r²SCAN, with independent particles predicts that LiNpSb2 (P4/nmm) has an imaginary refractive index k of the film at 248 nm of 2.23 and an optical constant n of the film at a wavelength of 248 nm of 2.06.
HSE06 predicts that Bi2(SeO3)2(SeO4) (C2/c) has a calculated Eg (direct) of 5.10 eV.
TASK predicts that Sn2Te5 (C2/m) has a calculated Eg,dir^TASK − Eg,fund^TASK of 0.22 eV.
Eliashberg theory (on r²SCAN's linear response, with PBEsol's spin-orbit correction) gives PdSb3 (Im-3) a Sommerfeld coefficient γ (r2SCAN, SOC-corrected where applicable) of 8.39 mJ/(mol K²), an anisotropic Eliashberg Tc with the r2SCAN functional (incl. SOC correction, if any) of 1.8 K, a total EPC strength of 0.58, an isotropic Eliashberg Tc of 1.5 K, a superconducting gap variation across the Fermi surface (r2SCAN, SOC-corrected where applicable) of 48 % and a clean-limit London penetration depth of 72 nm.
r2SCAN gives LaAg2In (Fm-3m) a crystallographic density Dx of 8.34 g/cm^3, an E_compound − E_competing phases of 16 meV/atom and a DOS at EF of 0.35 per eV per atom.
HSE06 gives SiS2 (P2_1/c) (carriers: electrons) a smallest HSE06 direct gap between the first and second conduction bands near the band edge (up to 5 eV) of 0.00 eV.
a model fitted to full electron-phonon transport (PBEsol, on bands fitted to HSE06's) gives ordered ZnTe0.5S0.5 (I-42d) an n-type PF_max (averaged over directions, model fitted to full electron-phonon matrix elements) of 5.8 μW/(cm K²).
r2SCAN gives Th3Hg2C (Cmmm) a ΔHf of -0.39 eV per atom.